DFT results

PtLa₄O₈ [Cmmm, No. 65] by DFT (r2SCAN) => average volume per atom 14.5 Å³ per atom
CoTiZrSi₂ [I4̄m2, No. 119] by DFT (r2SCAN) => heat of formation -0.61 eV atom⁻¹
CsInVCl6 [P312], spins parallel by DFT (LDA) => average volume per atom 29.7 Å³ per atom
Ga₆AuCa [P4/mmm, No. 123] by DFT (PBEsol) => average volume per atom 19.6 Å³ per atom